Simulation summary

CO2* → CO* + O* on Mo(110) precovered with 6.2 O/nm², A = 1.12 nm² by harmonic transition-state theory on r²SCAN+rVV10//rev-vdW-DF2 (remark: the same calculation in rev-vdW-DF2 missed its lab check on clean surfaces' barriers; the layer rearranges into a higher form than its reference, and a lower one may exist; any barrier to entering the layer is left out) → log10 of the reactive sticking probability at 300 °C, assuming no blocking by the layer 0.0
RuO2* → RuO* + O* on Ru(0001) precovered with 3.9 C/nm², A = 1.02 nm² by harmonic transition-state theory on RPBE//rev-vdW-DF2 (remark: the search may have missed a lower arrangement of the layer; any barrier to entering the layer is left out) → log10 of the reactive sticking probability at 300 °C, assuming no blocking by the layer 0.0
the reaction N2H4* → 2 NH2* on Rh(111) precovered with 4.0 Cl per nm², 1.01 nm² cell by harmonic transition-state theory on RPBE//rev-vdW-DF2 (remark: any barrier to entering the layer is left out) → log10 of the reactive sticking probability at 300 °C, assuming no blocking by the layer -3.0
reaction Cu(dmap)2* → Cu(CH3N(CH3)CH2C(CH3)O)(dmap)* + H* on Al-terminated θ-CuAl2(001) precovered with 21.9 Cu per nm², 1.83 nm² cell, dmap: 1-dimethylamino-2-propoxide by harmonic transition-state theory on optB88-vdW//rev-vdW-DF2 (remark: the same calculation in rev-vdW-DF2 missed its lab check on clean surfaces' barriers; the layer has a lower arrangement that the search missed; the barrier may be far too high, as the path may not begin at the reactant's lowest pose; the surface itself rearranges; the layer rearranges into a lower form than its reference; the layer is metastable; may be too fast, as any rise to the separated fragments isn't counted) → log10 of the reaction probability per gas-surface collision at 300 °C 0.0
the reaction MoH2Cp2* → MoHCp2* + H* on Si-terminated tetragonal MoSi2(112) precovered with 15.7 Si per nm², 1.65 nm² cell by harmonic transition-state theory on RPBE//rev-vdW-DF2 (remark: the barrier may be far too high, as the path may not begin at the reactant's lowest pose; the search may have missed a lower arrangement of the layer; the layer is metastable; may be too fast, as any rise to the separated fragments isn't counted) → log10 of the reaction probability per gas-surface collision at 300 °C -11.3
the reaction Si3H8* → SiH3SiH2* + SiH3* on Ru/Si-terminated CsCl-type RuSi(110) by harmonic transition-state theory on RPBE//rev-vdW-DF2 (remark: the barrier may be too low, as DFT didn't follow the whole path; it probably has a faster way to split) → log10 of the reaction probability per gas-surface collision at 300 °C 0.0
(CH3)2NNH2(a) → N(CH3)2(a) + NH2(a) on fluorine-precovered iridium (111) at 9.7 F nm⁻², A = 1.03 nm² by harmonic transition-state theory on rev-vdW-DF2 (remark: this method missed its lab check on clean surfaces' barriers; the barrier may be too low, as DFT didn't follow the whole path; any barrier to entering the layer is left out) → log10 of the reactive sticking probability at 300 °C, assuming no blocking by the layer 0.0
reaction Al(CH3)3* → Al(CH3)2* + CH3* on Al-terminated RuAl(100) precovered with 2.5 acac per nm², 1.61 nm² cell, acac: acetylacetonate by harmonic transition-state theory on RPBE//rev-vdW-DF2 (remark: may be too fast, as any rise to the separated fragments isn't counted) → log10 of the reactive sticking probability at 300 °C, assuming no blocking by the layer -22.8
the reaction Co(EtCp)2* → Co(cyclo[C(CHCH3)CHCHCHCH])(EtCp)* + H* on Al/Co-terminated CoAl(110) precovered with 1.9 CH3CH(CH2)CH3 per nm², 1.6 nm² cell by harmonic transition-state theory on optB88-vdW//rev-vdW-DF2 (remark: the same calculation in rev-vdW-DF2 missed its lab check on clean surfaces' barriers; the program warned about an electronic state; any barrier to entering the layer is left out; may be too fast, as any rise to the separated fragments isn't counted) → log10 of the reactive sticking probability at 300 °C, assuming no blocking by the layer -0.1